First-principles data

r2SCAN meta-GGA run on Zr3Ti4NiSi8 (space group Pm), neutral Ni interstitial, 32-atom cell, from the pure elements finished: ΔEf = -0.5 eV
r2SCAN meta-GGA run on ordered Ta₁.₅Nb₀.₅WRu (space group Pmm2), neutral antisite tantalum on the ruthenium sublattice, 32-atom cell, from the pure elements finished: ΔEf = 0.8 eV
r²SCAN+D3(BJ) run on ordered W₀.₇₅Mo₀.₂₅Se₁.₇₅Te₀.₂₅ (space group Pm), neutral tungsten vacancy (site 3 of 3), 24-atom cell, from the pure elements finished: ΔEf = 4.7 eV
PET-OMat-S (machine-learned potential) run on GeS, neutral germanium vacancy in a sheet, 32-atom cell, Ge-rich finished: ΔEf = 2.1 eV
PET-OMat-S (machine-learned potential) run on V₃Au₂ (space group I4/mmm), neutral gold vacancy, 25-atom cell, Au-rich finished: ΔEf = 1.3 eV
DFT (PBEsol) run on LaCu₄AsP₂ (space group P4/nmm), neutral native copper interstitial, 32-atom cell, from the pure elements finished: ΔEf = 0.8 eV
N12 run on In₃Ga₃P₄As₂ (space group Pmm2), neutral oxygen interstitial, 24-atom cell, from the pure elements (remark: doubtful: it includes the strain energy of another functional's geometry) finished: ΔEf = -1.8 eV
PET-OMat-S (machine-learned potential) run on Ag₂CdP₂S₆, neutral antisite phosphorus on the sulfur sublattice in a sheet, 33-atom cell, from the pure elements finished: ΔEf = 1.6 eV
HSE06 hybrid DFT run on La₃Cu₄P₄ (space group Immm), neutral lanthanum vacancy (14-fold site), 33-atom cell, from the pure elements (remark: doubtful: it includes the strain energy of another functional's geometry) finished: ΔEf = 3.1 eV
r2SCAN meta-GGA run on La₁₂Y₃Sc (space group P4/mmm), neutral lanthanum vacancy (site 3 of 5), 32-atom cell, from the pure elements finished: ΔEf = 1.7 eV
HSE06+D3(BJ) run on VMo2TaS8 (space group Imm2), neutral S vacancy (site 3 of 4), 24-atom cell, from the pure elements (remark: doubtful: it includes the strain energy of another functional's geometry) finished: ΔEf = 4.0 eV
DFT (PBEsol) run on La₃ScO₆ (space group R3̄), neutral oxygen vacancy (next to 1 Sc), 40-atom cell, from the pure elements finished: ΔEf = 6.7 eV
r²SCAN+D3(BJ) run on LiSc₂RuO₆ (space group P2₁/c), neutral ruthenium vacancy, 40-atom cell, from the pure elements (remark: not the ground state) finished: ΔEf = 8.7 eV
DFT (PBEsol) run on MgBe₂N₂ (space group P3̄m1), neutral magnesium vacancy, 45-atom cell, from the pure elements finished: ΔEf = 5.1 eV
r²SCAN+D3(BJ)-ATM run on MgCd₅S₂Se₄ (space group R3), neutral cadmium vacancy (next to 4 Se), 24-atom cell, from the pure elements finished: ΔEf = 4.0 eV
SevenNet-0 (machine-learned potential) run on In₂SiO₅ (space group P1̄), neutral oxygen vacancy (site 9 of 10), 32-atom cell, from the pure elements finished: ΔEf = 5.3 eV
vdW-DF-C09 run on ordered Ge₀.₅Si₆.₅C (space group Cm), neutral silicon vacancy (site 8 of 10), 32-atom cell, from the pure elements (remark: doubtful: it includes the strain energy of another functional's geometry) finished: ΔEf = 1.7 eV
BEEF-vdW run on SrNiCu₂ (space group R3m), neutral carbon interstitial, 32-atom cell, from the pure elements (remark: doubtful: it includes the strain energy of another functional's geometry) finished: ΔEf = 1.9 eV
r2SCAN meta-GGA run on ZrZn3 (space group P63/mmc), neutral Zn-on-Zr antisite, 24-atom cell, Zn-rich finished: ΔEf = 0.9 eV
PET-OMat-S (machine-learned potential) run on Ba2Ag4BiAs3 (space group P-4m2), neutral Kr interstitial, 30-atom cell, from the pure elements finished: ΔEf = 3.4 eV
DFT (PBEsol) run on Fr₅HF₄ (space group I4/m), neutral fluorine vacancy, 30-atom cell, from the pure elements finished: ΔEf = 5.7 eV
DFT (PBEsol) run on Zr₅Ru (space group P4/mmm), neutral zirconium vacancy (site 1 of 3), 24-atom cell, Zr-rich finished: ΔEf = 2.3 eV
SevenNet-l3i5 (machine-learned potential) run on Cs₂IrF₆ (space group Fm3̄m), neutral iridium vacancy, 36-atom cell, from the pure elements finished: ΔEf = 6.6 eV
MACE-MPA-0 (machine-learned potential) run on HfTa₃C₄ (space group Cmmm), neutral tantalum vacancy (site 1 of 2), 32-atom cell, from the pure elements finished: ΔEf = 4.7 eV
EAM (force field) run on Al (space group P31m), neutral vacancy (site 3 of 4), 54-atom cell, from the pure elements finished: ΔEf = 0.8 eV
HSE06 hybrid DFT run on Cd₃SnS₄ (space group P4/mmm), neutral cadmium vacancy (site 2 of 2), 32-atom cell, from the pure elements (remark: doubtful: it includes the strain energy of another functional's geometry) finished: ΔEf = 1.5 eV
BEEF-vdW run on MgY₃Sc₃Se₈ (space group R3̄m), neutral selenium vacancy (6-fold site), 30-atom cell, from the pure elements (remark: doubtful: it includes the strain energy of another functional's geometry) finished: ΔEf = 3.7 eV
r2SCAN meta-GGA run on GdPdIn (space group P31m), neutral indium vacancy, 27-atom cell, from the pure elements finished: ΔEf = 2.2 eV
r²SCAN+rVV10 run on FeCo₅Ga₂ (space group I4/mmm), neutral antisite iron on the gallium sublattice, 32-atom cell, from the pure elements (remark: doubtful: it includes the strain energy of another functional's geometry) finished: ΔEf = -0.2 eV
DFT-LDA run on Y₃AlO₆ (space group R3̄), neutral aluminum vacancy (site 1 of 2), 40-atom cell, from the pure elements (remark: doubtful: it includes the strain energy of another functional's geometry) finished: ΔEf = 13.1 eV
HSE06 hybrid DFT run on La2H5 (space group I41/amd), neutral C interstitial, 28-atom cell, H-rich (remark: doubtful: it includes the strain energy of another functional's geometry) finished: ΔEf = 1.6 eV
r2SCAN meta-GGA run on Ta4Nb (space group I4/m), neutral Ta-on-Nb antisite, 25-atom cell, Nb-rich finished: ΔEf = 0.0 eV